Calculated properties

Calculations on Bi substituting for Ta in α-Ta2C (P-3m1) (1 in 18) with r²SCAN+SOC yield a density of electronic states g(E) within roughly 0.4 eV on either side of the Fermi level of 0.262 states/eV per atom.

With GGA-PBEsol, we obtain for TiRePd5Cu (Immm) a density of electronic states g(E) within roughly 0.4 eV on either side of the Fermi level of 1.259 states/eV per atom and a ΔH_mix relative to Ti2Pd5Cu (I4/mmm) and Re2Pd5Cu (I4/mmm) of -13.33 meV atom⁻¹.

With r²SCAN+SOC, we obtain for a neutral Ta-site vacancy in TaRuPtPd (Pmmm) (32-atom cell) a density of electronic states g(E) within roughly 0.4 eV on either side of the Fermi level of 0.765 states/eV per atom.

With r²SCAN, we obtain for a neutral Ga vacancy (site 1 of 3) in Ga3Al5N7As (Cm) (32-atom cell) a density of electronic states g(E) within roughly 0.4 eV on either side of the Fermi level of 0.055 states/eV per atom.

With rev-vdW-DF2, we obtain for neutral Pd on the Se site in Pd2Se3 (R-3c) (30-atom cell) a density of electronic states g(E) within roughly 0.4 eV on either side of the Fermi level of 0.538 states/eV per atom.

Calculations on a neutral La-site vacancy in LaYP2 (P4/mmm) (32-atom cell) with HISS yield a density of electronic states g(E) within roughly 0.4 eV on either side of the Fermi level of 0.242 states/eV per atom.

Calculations on Si substituting for B (site 3 of 4) in Al4B4N7P (Pm) (12.5% Si) with revTPSS (remark: doubtful: the k-mesh, or the interpolation on it, may be too coarse) yield a density of electronic states g(E) within roughly 0.4 eV on either side of the Fermi level of 0.027 states/eV per atom.

With r²SCAN, we obtain for substitutional Nb in rhombohedral Sb (1 in 54) a density of electronic states g(E) within roughly 0.4 eV on either side of the Fermi level of 0.260 states/eV per atom.